DFT results

- KOsO3 in Fd-3m: r2SCAN+rVV10 magnetic moment 0.00 μB/atom